Calculations on Se_{Sb} (site 6 of 6) in InAl5Sb6 (indium aluminum antimonide) [Pm] (site fraction 1/12) with DFT-LDA yield a substitution energy of 0.05 eV.
With PET-OMat-S (machine-learned potential), we obtain for Co_{Ti}^0 in Ti4Co7Si6 (titanium cobalt silicide) [Im-3m] (pure-element reservoirs, 34-atom supercell) a formation enthalpy of 2.27 eV.
With r2SCAN meta-GGA, we obtain for O_{i}^0 in Sr2FeAs2O6 [C2/m] (pure-element reservoirs, 33-atom supercell) a formation enthalpy of -2.00 eV.
With r2SCAN meta-GGA, we obtain for Si_{As} in Cu2HfAs2 (copper hafnium arsenide) [P-3m1] (site fraction 1/18) a substitution energy of 0.46 eV.